B11 TiAu (P4/nmm), r2SCAN structure by GGA-PBEsol -> ballistic conductance per unit area across the (001) plane 0.346 ×10¹⁵ S/m², ballistic conductance per unit area across the (100) plane 0.630 ×10¹⁵ S/m², ballistic conductance per unit area across the (110) plane 0.579 ×10¹⁵ S/m², ballistic conductance per unit area across the (101) plane 0.575 ×10¹⁵ S/m², ballistic conductance per unit area across the (111) plane 0.558 ×10¹⁵ S/m²
the bcc W(110) / 28.2 O atoms per nm² / bcc W(110) junction, listed from the bottom up, close-packed rows parallel by RPBE (remark: the same calculation in r2SCAN missed its lab check; an idealized interface; a small or negative work is unsure; a lower structure may exist) -> interface-stack work of separation, weakest plane -0.12 J/m²
Al_Zn with added H near the a-Al<sub>2</sub>O<sub>3</sub>/a-InGaZn<sub>4</sub>O<sub>7</sub> interface, 0.1 Å from interface 1 on the amorphous InGaZn<sub>4</sub>O<sub>7</sub> side by HSE (remark: one site in one model; the passivant doesn't stay bonded at the defect; its depth differs with its charge; not checked against measurements) -> E<sub>bind</sub> (> 0 if bound) relative to interstitial H 6.9 Å into amorphous InGaZn<sub>4</sub>O<sub>7</sub>, E<sub>F</sub> at VBM (a-InGaZn<sub>4</sub>O<sub>7</sub>) -0.34 eV, E<sub>b</sub>(H) referenced to H interstitial 6.9 Å inside a-InGaZn<sub>4</sub>O<sub>7</sub>, bound > 0, E<sub>F</sub> = midgap of a-InGaZn<sub>4</sub>O<sub>7</sub> -0.34 eV, hydrogen binding energy with respect to interstitial H 6.9 Å into amorphous InGaZn<sub>4</sub>O<sub>7</sub> (positive = bound), Fermi level at the conduction-band minimum of amorphous InGaZn<sub>4</sub>O<sub>7</sub> -0.34 eV
hydroxylated α-cristobalite SiO<sub>2</sub>(101) (single silanols, 4.9 OH/nm²), C atom (in C6H16NSi; bonded to 2 H, N and C; one of 2 alike) of the adsorbed product of the step O-H* + SiMe3(NEt2) → O-SiMe2(NEt2)* + CH4, surface coverage 0.61 nm⁻² by r²SCAN on r²SCAN+rVV10 geometries (remark: the product may have lower forms) -> C Bader charge (ground state) 0.32 e, Bader charge on C in the core-hole state, including the charge of the hole -0.76 e, change in adsorbate Bader electron population from the ground state to the core-hole state (overestimates electron transfer) 0.07, spread of the C 1s initial-state shifts across like atoms (highest minus lowest) 0.23 eV